DFT results

amorphous phase of InGaZnO₄ (270 K/ps quench), O atom (bonded to 2 In, 1 Ga and 1 Zn at 1.84 to 2.35 Å), quenched sample no. 4, free of defects | LAK on r²SCAN geometries (remark: such values missed their lab check; a learned potential made the glass) | electric quadrupole coupling constant C_Q of the O-17 nucleus -1.59 MHz